Computed values

| crystal | space group | method | result |
|---|---|---|---|
| Nb5Fe9Be2Ga2 intermetallic | #187 | r2SCAN meta-GGA | magnetic moment 0.3 Bohr magnetons per atom |
| barium titanium trisulfide (BaTiS3) | #9 | r²SCAN+rVV10 | density ρ 4.08 g/cm³; energy relative to competing phases -26 meV per atom; cohesive energy per atom 5.25 eV per atom |